Computed values

- CoAl(110) on TiO2(101) (rutile structure): r2SCAN+rVV10 with HSE06 band edges electron barrier 0.52 eV
- monoclinic Ta6S(001)/orthorhombic Ca2SiO4(100): r2SCAN+rVV10 with HSE06 band edges (remark: this method failed a lab check: a barrier's change between two metals on one substrate) electron barrier 1.20 eV, hole barrier 4.73 eV
- Al(111) on top of KCl(110) (rock salt type): r2SCAN+rVV10 with HSE06 band edges electron barrier 2.32 eV
- cubic NbIr3(110)/cubic NdPdBi(110): r2SCAN+rVV10 with HSE06 band edges (remark: this method failed a lab check: a barrier's change between two metals on one substrate; 4f levels left out) electron barrier 0.29 eV, hole barrier -0.08 eV